First-principles data

Q: What does PBEsol ΔSCF on r²SCAN+rVV10 geometries give for a surface Ti atom (bonded to 5 N, and to F of the adsorbate; 0.1 Å below the adsorbate-free surface's top heavy atom; one of 4 alike) beside intact adsorbed SiF4 on clean TiN(100) surface (θ = 0.86 nm⁻²) (remark: its lab check passed, but had no case like this; its calibration, in a metal, may not carry over)?
A: The Ti 2p3/2 core-electron binding energy (CEBE) from E_F on a scale anchored to one measured line is 454.81 eV.

Task: estimate the r²SCAN ΔSCF on r²SCAN+rVV10 geometries result for a surface Ti atom (bonded to 8 Si, and to Cl of the adsorbate; level with the adsorbate-free surface's top heavy atom; one of 2 alike) beside reacted TaCl5 (split into Cl4Ta (on Si and Ti) and Cl (on Ti)) on clean C54-TiSi2(001) (θ = 0.64 nm⁻²) (remark: its lab check passed, but had no case like this; the thin slab distorts; the surface is metastable, as it has a lower form; its calibration, in a metal, may not carry over; other products may be lower).
Answer: Ti 2p3/2 core-electron binding energy (CEBE) from E_F on a scale anchored to one measured line 453.96 eV